- O-atom loss on electron ionization of gaseous VOBr (products: VBr⁺ + O + 2 e⁻): ωB97M-V//ωB97X-D3(BJ) (remark: not checked against measurements; unsure, as CCSD(T) disagrees) thermodynamic threshold (T = 0 K) 13.67 eV
- isolated neutral P–I atom pair, lowest state found, E(AB) − E(A) − E(B): scalar-relativistic Hartree-Fock (remark: not checked against measurements) pair interaction energy at an interatomic distance of 0.25 Å 8387.4 eV, pair interaction energy at an interatomic distance of 0.3 Å 5606.8 eV, pair interaction energy at an interatomic distance of 0.35 Å 3850.6 eV, pair interaction energy at an interatomic distance of 0.4 Å 2709.3 eV, pair interaction energy at an interatomic distance of 0.45 Å 1967.7 eV, pair interaction energy at an interatomic distance of 0.5 Å 1474.0 eV
- the aqueous equilibrium [FeCl(H2O)5]²⁺ ⇌ [FeCl(OH)(H2O)4]⁺ + H⁺: LC-ωPBE-D3(BJ)/SMD//B3LYP-D4 with no outer waters and a literature proton hydration energy (remark: the same calculation in ωB97M-V/SMD missed its lab check; the method's mean absolute error on like measurements is 4.1 log units) acid dissociation exponent at 25 °C -2.4
- otherwise H-covered 4H-SiC(000-1), reaction PH2* → PH* + H* (decomposition of an adsorbed fragment; the group's H moves to a surface C atom that is two bonds from its site) at two neighbouring top atoms (C-PH2 and bare C), surface cell area 0.98 nm²: HSE06-D3(BJ)//r2SCAN+rVV10 (remark: not checked against measurements) ΔE_rxn -0.99 eV